r2SCAN on HSE06 geometries run on BN (F-43m), Cr on B's site, charge +1, spin 1, about Td symmetry finished: net spin on all the B atoms = 0.15 electrons, net spin on all the Cr atoms = 1.90 electrons, net spin on all the N atoms = -0.05 electrons